First-principles data

Q: What does r2SCAN+D3(BJ)-ATM give for the silver cadmium gallium selenide AgCdGaSe$_3$ [Cm]?
A: The electron effective mass is 0.08 electron masses.

Q: What does LDA give for MgZr4Cu [P4/mmm]?
A: The formation energy is -0.07 eV per atom.

Task: estimate the sX-LDA result for Zn$_7$CdS$_5$Se$_3$ [P3m1].
Answer: calculated band gap 2.13 eV

Q: What does r2SCAN give for the potassium copper silver carbide K$_3$CuAg$_2$C$_6$ [C2/m]?
A: The hole mass (harmonic mean over directions) is 1.204 m_e, the highest zone-centre vibration of the computed cell is 2010 cm⁻¹ and the energy of mixing from KCuC2 and KAgC2 in the P4/mmm structure is 1.108 meV/atom.